Calculations on a Zn atom (bonded to 4 O; 3.94 Å from the defect) at interstitial H (charge -1; as H on metal; nearest metals Zn at 1.7 Å, Zn at 1.8 Å, Zn at 1.9 Å, Ga at 3.5 Å and In at 3.5 Å) in amorphous In-Ga-Zn oxide (In:Ga:Zn = 2:1:3) with r2SCAN (remark: not checked against measurements; a learned potential made the glass; usually not the lowest form at this charge; includes a lasting rearrangement of the glass; without the cell's charged background, about 0.2 eV higher per unit of positive charge; with the core hole its sign may differ) yield an initial-state Zn 1s binding-energy shift (relative to its element's mean in the defect-free film) of -0.57 eV and an initial-state Zn 1s binding-energy shift (relative to the same atom without the defect) of -0.14 eV.
With ωB97M-V/SMD//B3LYP-D4, we obtain for the aqueous cleavage of the Si-H bond of Si(SiH3)(OH)2-H (a cluster model of silicon) by acid hydrolysis with H3O⁺ (3 further explicit waters, etchant at 1 mol/L, direct path with no adduct) (remark: this method missed its lab check; probably too high, as the hydronium must stay beside the bond) an electronic energy of the reactant complex relative to the separated reactants of -39.0 kJ/mol, an electronic energy of the transition state relative to the separated reactants (Si-O forms, Si-H breaks and 2 H transfers) of 56.9 kJ/mol and an electronic energy of the product complex relative to the separated reactants of -93.1 kJ/mol.
Calculations on the chlorine–carbon complex (Cl_C–C_Si) in 4H-SiC (space group P63mc, no. 186) (4H polytype, charge +2, spin 1/2, on the hexagonal site of Si and the quasi-cubic site of C, about Cs symmetry, nucleus: Si with 4 C at 1.87 to 1.92 Å, 2.8 Å from the atom with the most spin, mean of 2 alike) with HSE06 (remark: the isotropic part lacks core polarization) yield an isotropic ²⁹Si hyperfine coupling a of -18.3 MHz and an axial ²⁹Si hyperfine coupling b (A∥ = a + 2b) of -1.62 MHz.
Calculations on an O atom (bonded to 3 In and 1 Ga; 3.24 Å from the defect) at an O vacancy holding one H (charge +1; as H on metal; the missing O was bonded to 4 In; nearest metals In at 2.1 Å, In at 2.2 Å, In at 2.6 Å, In at 2.6 Å and In at 3.7 Å) in amorphous In-Ga-Zn oxide (In:Ga:Zn = 3:1:1) with r2SCAN (remark: such values missed their lab check; a learned potential made the glass; the sign means little, as η is near 1) yield a quadrupole coupling C_Q of ¹⁷O of -1.77 MHz and a field-gradient asymmetry η of 0.91.
With RPBE//rev-vdW-DF2, we obtain for I transfer from adsorbed SiBr3I to the Si/Ti-terminated C54-TiSi2(131) surface (unit cell with a < b < c) to give SiBr3* and I* (remark: not checked against measurements; an adsorbate has partly split) a reaction energy (each species adsorbed separately) of -1.40 eV.
Calculations on a single N-for-O substitution in amorphous-phase InGaZnO4 (at an O site originally bonded to Ga at 1.88 Å, Ga at 1.96 Å, Zn at 2.08 Å, In at 2.28 Å) with r2SCAN (remark: a learned potential made the glass; not checked against measurements, and a related check on crystals missed; a single hole may be bound too weakly; one site in one model; includes a lasting rearrangement of the glass) yield an effective correlation energy U of -0.47 eV.
With harmonic transition-state theory on r2SCAN+rVV10//rev-vdW-DF2, we obtain for *BHF2 → *BF2 + *H over Rh(111) (remark: the same calculation in rev-vdW-DF2 missed its lab check on barriers; no saddle, as the path falls straight to the products; the slab's lower magnetic state isn't used; a reactant or product has no intact minimum) a log10 of the backward rate constant in s⁻¹ (300 °C, per site at unit coverages) of 2.2.
Calculations on perovskite SrZrO3 with 2 N for O and 1 O vacancy in 8 formula units (lowest arrangement found, stress-free, space group P1, pseudocubic axes a ≤ b ≤ c) with LDA (remark: the same calculation in PBEsol on the r2SCAN+rVV10 structure missed its lab check) yield an optical permittivity along a of 4.74, an optical permittivity along b of 4.93 and an optical permittivity along c of 5.03.
With r2SCAN ΔSCF on r2SCAN+rVV10 geometries, we obtain for a surface Hf atom (bonded to 6 O and H; 1.0 Å below the adsorbate-free surface's top heavy atom) beside reacted SiH3(NiPr2) (split into C6H16NSi (on Hf and O) and H (on Hf)) on bare monoclinic HfO2(001) (coverage 0.95 per nm²) (remark: its lab check passed, but had no case like this; the surface is metastable, as it has a lower form; other products may be lower; less sure for a transition metal in a compound) a core-level Hf 4f7/2 binding-energy shift (relative to the substrate's own line) of -0.24 eV, an initial-state part of the Hf 4f7/2 shift (relative to the substrate's own line) of -0.29 eV and a final-state (screening) part of the Hf 4f7/2 shift (relative to the substrate's own line) of 0.05 eV.
With rev-vdW-DF2, we obtain for the band of the Mo-C stretch of C bonded to Mo and O (mixed with the torsion of NH2 bonded to Si; the lower in wavenumber of 2 such; one mode per cell) at the reacting site after the step Mo(CO)6 → Mo(CO)5* + CO on β-Si3N4(0001) with NH2 and NH coverages of 6.0 and 6.0 nm⁻² (1.5 nm² cell) (remark: not checked against measurements; the product may have lower forms; less sure, as it couples to atoms that were held) an infrared intensity (per cell, field normal to the surface) of 1.4 km/mol.
Calculations on an N atom (bonded to 4 Ti at 2.05 to 2.12 Å and 1 Hf at 2.17 Å; 2.2 Å from the defect's centre; in the electrode's outer plane) at a Ti vacancy (in the electrode's outer plane) in a stack of amorphous HfO2 sandwiched between TiN(001) electrodes with LAK ΔSCF on r2SCAN geometries (remark: atoms' shifts narrowly missed their lab check; one small model of the interface; the stack has a lower, rebuilt form) yield a core-level N 1s binding-energy shift (relative to the same atom without the defect) of -0.74 eV.
Calculations on the hydrogen–calcium complex (H_i–Ca_Zr) in m-ZrO2 (charge 0, spin 1/2, about C1 symmetry, nucleus: Zr with 7 O at 2.05 to 2.32 Å, 2.14 Å from the atom with the most spin) with DD-PBE0 on HSE06 geometries (remark: this charge is never the stable one) yield a quadrupole coupling eQVzz/h of ⁹¹Zr of 24.5 MHz and a net spin on the atom (in its Voronoi cell) of -0.007 electrons.